SnHfO4 in C2/c by r²SCAN → static dielectric constant 21.1
hexagonal delafossite CuScO2, under uniaxial strain of -2% in the [0001] direction by r²SCAN → static dielectric constant 12.4
CsYIn2Br6 in R3 by GGA-PBEsol → static dielectric constant 11.1
InIrNbLi in F-43m by GGA-PBEsol (remark: doubtful) → static dielectric constant 39.6
CsSr2NaCl6 in R3 by GGA-PBEsol → static dielectric constant 7.1
LiNa3Cs4Se4 in I-42m by GGA-PBEsol → static dielectric constant 9.6
AlZnSbTe in R3m by GGA-PBEsol (remark: doubtful) → static dielectric constant 12.5
BeMg3S4 in P-43m by LDA → static dielectric constant 7.1